Calculated properties

crystal; space group; functional; bulk modulus [GPa]
Li₂CaOTe; P4/mmm, #123; SevenNet-l3i5 (machine-learned potential); 52
BaMg₂O₃; Immm, #71; GGA-PBEsol; 115
γ′-TiNi₃; -; HSE; 212
CsRbNaP; P6₃mc, #186; SevenNet-l3i5 (machine-learned potential); 15